First-principles data

r²SCAN gives CaF2 [Fm-3m] (-3% biaxial strain in the (001) plane, other dimensions held) (remark: doubtful: it includes the strain energy of another functional's geometry) a strain energy per atom of 19.79 meV/atom.

PBE predicts that wurtzite ZnTe [P6_3mc] (-0.5% biaxial strain in the (0001) plane) has a strain energy per atom of 0.526 meV/atom and a half-trace of the in-plane stress tensor (compression negative) of -0.487 GPa.

SevenNet-0 (machine-learned potential) predicts that the titanium iridium oxide TiIr3O8 [Cmmm] (-1% uniaxial strain along [001]) has a strain energy per atom of 0.621 meV/atom and a uniaxial stress (tension positive) of -1.799 GPa.

PBEsol predicts that the Fe-Co-Ni compound FeCoNi2 [Pmm2] (+1.6% biaxial strain in the (010) plane) (remark: doubtful) has a strain energy per atom of 4.485 meV/atom.

SevenNet-l3i5 (machine-learned potential) predicts that CuMnO2 [C2/m] (-1.5% uniaxial strain along [010]) has a strain energy per atom of 1.325 meV/atom and a uniaxial stress (tension positive) of -2.353 GPa.

MACE-MPA-0 (machine-learned potential) predicts that WC-type VC (+2% biaxial strain in the (0001) plane, other dimensions held) has a strain energy per atom of 14.68 meV/atom and a half-trace of the in-plane stress tensor (compression negative) of 12.17 GPa.

PBEsol predicts that WCr2Si6 [C222] (+2% biaxial strain in the (001) plane, other dimensions held) has a strain energy per atom of 14.53 meV/atom and a half-trace of the in-plane stress tensor (compression negative) of 9.127 GPa.

PET-OMat-S (machine-learned potential) predicts that Zn6S5Se [P3m1] (-1.5% biaxial strain in the (0001) plane) has a strain energy per atom of 4.260 meV/atom and a half-trace of the in-plane stress tensor (compression negative) of -2.242 GPa.

PET-OMAD-S (machine-learned potential) predicts that LaZnPO [P4/nmm] (+0.5% biaxial strain in the (100) plane) has a strain energy per atom of 0.292 meV/atom and a half-trace of the in-plane stress tensor (compression negative) of 0.531 GPa.

LDA predicts that the cesium rubidium tantalum oxide Cs2RbTaO8 [I-42m] (+2% biaxial strain in the (001) plane) has a strain energy per atom of 3.763 meV/atom and a half-trace of the in-plane stress tensor (compression negative) of 1.726 GPa.

CHGNet 0.3.0 (machine-learned potential) predicts that RhCu [P-6m2] (+1% biaxial strain in the (0001) plane) has a strain energy per atom of 2.251 meV/atom and a half-trace of the in-plane stress tensor (compression negative) of 2.515 GPa.

PBE+D3(BJ) predicts that Bi2Sb2Se3Te3 [R3m] (-1% uniaxial strain along [11-20]) has a strain energy per atom of 0.557 meV/atom and a uniaxial stress (tension positive) of -0.594 GPa.

PBE predicts that antifluorite Li2O (+3.6% biaxial strain in the (001) plane, other dimensions held) has a strain energy per atom of 12.77 meV/atom and a half-trace of the in-plane stress tensor (compression negative) of 7.009 GPa.

PBEsol gives MgZnSn2O6 [R3] (-2.4% biaxial strain in the (0001) plane) a strain energy per atom of 15.82 meV/atom and a half-trace of the in-plane stress tensor (compression negative) of -9.054 GPa.

PBE+D3 gives RbC8 [P6/mmm] (+2% biaxial strain in the (0001) plane) (remark: doubtful) a strain energy per atom of 20.45 meV/atom.

PET-OMat-S (machine-learned potential) predicts that Sc3Al2N5 [Immm] (+4.5% shear strain between [100] and [001]) has a strain energy per atom of 6.385 meV/atom and a shear stress τ of 4.441 GPa.